DFT results

At the r²SCAN level, the (0001) surface of Gd3InO6 (R-3) shows a γ_surf of 1.33 J m-2.